- alpha-quartz silicon dioxide (space group P3_221, trigonal), As–H defect pair (As_Si–H_i), charge -1, spin 1/2, about C1 symmetry, nucleus: O with 1 Si at 1.58 Å and 1 As at 1.98 Å, 1.98 Å from the atom with the most spin: DD-PBE0 on HSE06 geometries (remark: this charge is never the stable one) isotropic hyperfine parameter a for ¹⁷O -57.7 MHz, ¹⁷O axial hyperfine parameter b with A∥ = a + 2b -7.86 MHz, CQ(¹⁷O) 3.72 MHz, Voronoi atomic spin population ρ 0.055 electrons